DFT results

formula & symmetry & system & functional & remark & length of each of the 2 shortest Ti–As contacts, counting neighbors of Ti and of its unrelaxed position [angstrom] & k_stretch(Ti–As) for the 2 nearest As neighbouring Ti or its starting site [eV/Å²] & titanium–arsenic separation (3rd closest As atom neighbouring Ti or its initial position) [angstrom] & k_stretch(Ti–As) for the 3rd closest As to Ti among those adjacent to it or to its initial site [eV/Å²] & titanium–arsenic separation for the 4th closest As in the combined coordination environment of Ti and its unrelaxed site [angstrom] & longitudinal spring constant between titanium and its 4th nearest arsenic atom among the neighbors of its relaxed and initial positions [eV/Å²] \\
\hline
cubic boron arsenide & F-43m & point defect Ti_B, neutral, 1 unpaired electron, Ti relaxed off the site, like an interstitial beside a vacancy & HSE06 & its small supercell probably lowers the symmetry; rough, as its electronic state depends on the k-points & 2.38 & 10.3 & 2.42 & 9.1 & 2.56 & 5.5 \\